First-principles data

We ran r²SCAN on an O atom (bonded to 2 In and 1 Zn; 2.16 Å from the defect) at interstitial H (charge +1; as a hydroxyl; nearest metals Ga at 2.4 Å, In at 2.7 Å, Zn at 2.9 Å, In at 2.9 Å and Zn at 3.2 Å) in amorphous InGaZnO4 of low density (4.75 g/cm³) (remark: such values missed their lab check; a learned potential made the glass) and found that its ¹⁷O quadrupole coupling C_Q (eQV_zz/h) is -3.49 MHz and its η (EFG) is 0.82.